CH<sub>3</sub>CNCH<sub>3</sub> on the Co/Si-terminated (110) surface of CoSi<sub>2</sub>
functional: rev-vdW-DF2
shortest bond from adsorbate C to surface Si: 1.88 Å
shortest bond from adsorbate N to surface Si: 1.86 Å
C-C bond length within the adsorbate: 1.49 Å
longest C-N bond length within the adsorbate: 1.47 Å

CH<sub>2</sub>CHCH/C54-TiSi<sub>2</sub>(111) (Si-terminated)
functional: rev-vdW-DF2
shortest bond from adsorbate C to surface Si: 1.84 Å
shortest bond from adsorbate C to surface Ti: 2.37 Å
longest C-H bond length within the adsorbate: 1.10 Å
longest C-C bond length within the adsorbate: 1.47 Å